Calculations on Ge3SSe2Sn2Te2 (Cm) with LDA (remark: doubtful: it includes the strain energy of another functional's geometry) yield a Sn2Ge3Se2Te3–Sn2Ge3Se2S3 mixing energy (Cm endmembers as reference) of 21.81 meV atom⁻¹.